DFT results

Compound  Symmetry  System  Theory  Result  experimental value
stishovite (SiO2)  P4_2/mnm  (110)-oriented surface, 5.9 Å thick film  PBE+D3(BJ)  ionization potential 8.26 eV  SiO2 (amorphous): ionisation energy 9.4 eV
SnSi2Ge3  Cmc21  -  PET-MAD-S 1.6 (machine-learned potential)  bulk modulus 68 GPa  -
PtSnTe4  P2/m  -  TPSS  density of states within about 0.4 eV of the Fermi level 0.393 states/eV per atom  -
ordered ZnS0.5Se0.5  R3m  (11-20)-oriented surface, 3.9 Å thick film  PBEsol  electron affinity 3.29 eV  -